DFT results

When Al4 Au4 Ca3 in I-43m, no. 217 is calculated with DFT-r2SCAN, the total DOS at the Fermi energy calculated with SOC is 0.55 per eV per atom.
We ran DFT-r2SCAN on Ir4 Mg3 V1 in P4/mmm, no. 123 and found that its total DOS at the Fermi energy calculated with SOC is 0.57 per eV per atom and its cohesive energy per atom with spin-orbit coupling (SOC) is 4.83 eV/atom.
We ran DFT-r2SCAN on Au1 Ga1 Sr2 in P21/m, no. 11 and found that its total DOS at the Fermi energy calculated with SOC is 0.63 per eV per atom.
When B2 Ru1 W2 in Immm, no. 71 is calculated with DFT-r2SCAN, the total DOS at the Fermi energy calculated with SOC is 0.36 per eV per atom and the cohesive energy per atom with spin-orbit coupling (SOC) is 7.03 eV/atom.